According to rev-vdW-DF2, Al2SeS (space group P-3m1, trigonal) has a formation energy from the elements of -0.9 eV atom⁻¹.
According to SevenNet-0 (machine-learned potential), In6CoMn5 (space group Immm, orthorhombic) has a formation energy from the elements of 0.1 eV atom⁻¹.